Crystal & Space group & System & Method & Remark & ΔE_sub [eV] \\
\hline
NbMoS4 & P-6m2 & As substituting for S (next to 3 Nb), 1 in 16 & PBE+D3(BJ) & - & 2.24 \\
In5BN6 & P31m, no. 157 & tin at the indium position (Sn_{In}) (site 2 of 2), substituted fraction x = 1/15 & DFT-PBEsol & doubtful: it includes the strain energy of another functional's geometry & 0.52 \\
CoRhAl6 & P-6m2, no. 187 & zinc at the aluminum position (Zn_{Al}) (next to 3 Rh), substituted fraction x = 1/24 & DFT-PBE & - & 0.20 \\
In3P2As & P3m1 & Zn substituting for In (next to 3 As and 1 P), 1 in 12 & PET-OMat-S (machine-learned potential) & - & 0.31 \\
W2Mo2S7Te & P3m1, no. 156 & chlorine at the sulfur position (Cl_{S}) (site 5 of 7), substituted fraction x = 1/21 & DFT-r2SCAN & doubtful: it includes the strain energy of another functional's geometry & 1.48 \\
γ-Ge3N4 & Fd-3m & In substituting for Ge (4-fold site), 1 in 12 & PET-OMat-S+D3(BJ) (machine-learned potential) & - & 1.77 \\
Sn3N4 & P31c, no. 159 & sulfur at the nitrogen position (S_{N}) (site 4 of 4), substituted fraction x = 1/16 & DFT-r2SCAN & - & -0.02 \\
HgZn3S4 & Pm & P substituting for S (site 3 of 4), under +2% of biaxial strain in the (010) plane ({11-20} on the underlying hexagonal axes), 1 in 16 & DFT-PBEsol & - & 2.26 \\
trigonal Se & P3_221, no. 154 & substitutional chlorine dopant (Cl_{Se}), substituted fraction x = 1/27 & PBE+D3(BJ) & doubtful & 0.26 \\
Ti3HfCN3 & R3m & Nb substituting for Ti (site 1 of 3), under +4.5% of biaxial strain in the (0001) plane, 1 in 12 & MACE-MPA-0 (machine-learned potential) & - & 1.37 \\
PdTaNbSe6 & Cm, no. 8 & antimony at the selenium position (Sb_{Se}) (site 1 of 6), substituted fraction x = 1/30 & SevenNet-0 (machine-learned potential) & doubtful: it includes the strain energy of another functional's geometry & 0.87 \\
SnSi4Ge5 & I-4, no. 82 & gallium at the silicon position (Ga_{Si}), substituted fraction x = 1/12 & SevenNet-l3i5 (machine-learned potential) & - & -0.08 \\